At the DFT (r2SCAN) level, CsCl-type FeRh shows a density of 9.84 g/cm³, an energy above competing phases of -33 meV/atom, a cohesive energy of 5.29 eV/atom and a states at Fermi level of 0.86 per eV per atom.
According to DFT (r2SCAN), Na3 S4 Sb1 (space group I-43m) has a density of 2.87 g/cm³, an energy above competing phases of 5 meV/atom and a cohesive energy of 3.13 eV/atom.
At the DFT (r2SCAN) level, ZrO2 (space group I41/acd) shows a density of 6.20 g/cm³ and a cohesive energy of 7.48 eV/atom. As measured, ZrO2 (phase not stated) has a density of 6.1 g/cm³ (ceramic, hot isostatically pressed) and a cohesive energy of 7.7 eV per atom (heat of atomization, solid oxide).
At the DFT (r2SCAN) level, Gd2BeO4 (space group Pna21) shows a density of 8.09 g/cm³, an energy above competing phases of 82 meV/atom and a cohesive energy of 6.74 eV/atom.
At the r²SCAN+U level, Br2 I1 W1 (space group Cc) shows a density of 6.00 g/cm³.
At the DFT-PBE level, SrCa2FeTe4Cl (space group I4/mcm) shows a density of 4.73 g/cm³, an energy above competing phases of 232 meV/atom and a cohesive energy of 3.55 eV/atom.
According to DFT-PBE, gamma-TiH (space group P42/mmc) has a density of 4.06 g/cm³, an energy above competing phases of -1 meV/atom, a cohesive energy of 4.15 eV/atom and a states at Fermi level of 0.54 per eV per atom.
At the r²SCAN+U level, Cl6 Fe1 Zr1 (space group C2/c) shows a density of 2.76 g/cm³ and an energy above competing phases of -4 meV/atom.
At the DFT-PBE level, Cs4 Pb4 Sn5 (space group I4mm) shows a density of 5.20 g/cm³, an energy above competing phases of -4 meV/atom and a cohesive energy of 2.58 eV/atom.
At the r²SCAN+rVV10 level, BiMnSe2Br (space group Pnma) shows a density of 6.53 g/cm³, an energy above competing phases of -12 meV/atom and a cohesive energy of 3.36 eV/atom.
At the DFT (r2SCAN) level, Au2 In3 Ir1 Lu3 (space group P-62m) (no spin) shows a density of 12.58 g/cm³, a cohesive energy of 4.60 eV/atom and a states at Fermi level of 0.533 per eV per atom.
At the DFT (r2SCAN) level, LiFeS2 (space group Cm) shows a density of 2.66 g/cm³, an energy above competing phases of 96 meV/atom and a cohesive energy of 3.86 eV/atom.
At the DFT (r2SCAN) level, ZrGeSi (space group Cmcm) shows a density of 6.06 g/cm³, an energy above competing phases of 9 meV/atom, a cohesive energy of 5.39 eV/atom and a states at Fermi level of 0.20 per eV per atom.
According to DFT (r2SCAN), Fe2 S4 Sr1 (space group I422) has a density of 3.39 g/cm³, an energy above competing phases of -32 meV/atom and a cohesive energy of 4.40 eV/atom.
According to r²SCAN+U, ilmenite-type MnVO3 (space group P-1) has a density of 4.81 g/cm³ and an energy above competing phases of 13 meV/atom.
At the DFT (r2SCAN) level, Ba2CuO2F2 (space group I4/mmm) shows a density of 6.06 g/cm³, an energy above competing phases of 7 meV/atom and a cohesive energy of 5.05 eV/atom.
According to DFT-PBE, Cr1 Mg1 O4 (space group F-43m) (no spin) has a density of 1.62 g/cm³ and a cohesive energy of 5.15 eV/atom.
According to rev-vdW-DF2, H2 I1 K1 Se1 (space group Pmma) has a density of 2.67 g/cm³ and an energy above competing phases of 73 meV/atom.
At the r²SCAN+rVV10 level, Cu3 I14 Ti3 (space group P1) shows a density of 5.01 g/cm³, an energy above competing phases of 42 meV/atom and a cohesive energy of 3.00 eV/atom.
According to r²SCAN+U, Fe2 Na1 O4 Y1 (space group C2/m) has a density of 4.55 g/cm³ and an energy above competing phases of 103 meV/atom.
At the r²SCAN+U level, double perovskite Ca2MnReO6 (space group P21/c) shows a density of 5.83 g/cm³, an energy above competing phases of -34 meV/atom and a states at Fermi level of 0.06 per eV per atom.
According to DFT-PBE, rhabdophane-type LaPO4 has a density of 3.91 g/cm³, an energy above competing phases of -135 meV/atom and a cohesive energy of 6.38 eV/atom. As measured, LaPO4 (monazite, P21/c) has a density of 5.08 g/cm³ (calculated from cell).
According to r²SCAN+D4, (C2Cl6)(Cl2)2(NH3)2 (space group P-3m1) has a density of 1.55 g/cm³.
According to rev-vdW-DF2, Br1 Ti2 (space group P-3m1) has a density of 4.92 g/cm³, an energy above competing phases of 156 meV/atom and a states at Fermi level of 1.08 per eV per atom.
According to DFT (r2SCAN), La1 Pd3 Si2 (space group Imma) has a density of 8.17 g/cm³, an energy above competing phases of 74 meV/atom, a cohesive energy of 5.09 eV/atom and a states at Fermi level of 0.56 per eV per atom.
At the r²SCAN+U level, Li1 O6 Ru1 W1 (space group P-421m) shows a density of 6.62 g/cm³.
At the DFT-PBE level, B1 Ge1 O4 Rb1 (space group P31c) shows a density of 4.10 g/cm³ and a cohesive energy of 5.25 eV/atom.
At the DFT (r2SCAN) level, Co2 Fe1 (space group I4/mmm) shows a density of 8.55 g/cm³, an energy above competing phases of 7 meV/atom, a cohesive energy of 4.85 eV/atom and a states at Fermi level of 0.62 per eV per atom.
At the DFT (r2SCAN) level, Gd1 Mg4 Pt3 (space group Immm) shows a density of 9.04 g/cm³, an energy above competing phases of 62 meV/atom, a cohesive energy of 4.30 eV/atom and a states at Fermi level of 0.50 per eV per atom.
According to DFT (r2SCAN), Al1 Mn2 Ni4 Ti1 (space group P4/mmm) has a density of 7.03 g/cm³, a cohesive energy of 4.56 eV/atom and a states at Fermi level of 0.583 per eV per atom.
At the r²SCAN+U level, Ni2 O11 Sr4 V2 (space group R-3m) shows a density of 4.92 g/cm³ and an energy above competing phases of 53 meV/atom.
At the DFT (r2SCAN) level, ZrTiFe2Co4 (space group P4/mmm) shows a density of 7.67 g/cm³, a cohesive energy of 5.06 eV/atom and a states at Fermi level of 0.453 per eV per atom.